First-principles data

| Formula | Space group | Functional | Remark | Result |
|---|---|---|---|---|
| AuInO2 | R-3m | r2SCAN | may be too low, without LO-TO splitting | phonon cutoff frequency 672 cm^-1 |
| magnesium scandium chromium sulfide Mg2ScCr3S8 | R-3m | r2SCAN | - | phonon cutoff frequency 410 cm^-1; highest LO phonon frequency at Γ 406 cm^-1; mean vibrational frequency 249 cm^-1; first-moment Debye temperature 478 K; max. phononic bandgap width 0 cm^-1; zero-point energy (ZPE) 46.4 meV atom⁻¹ |